First-principles data

MgZnS2 (Pmn21) / HSE06+BSE / n_BSE(589 nm) 2.357
AlGaSi2O6 (P31m) / HSE06+BSE / n_BSE(589 nm) 1.891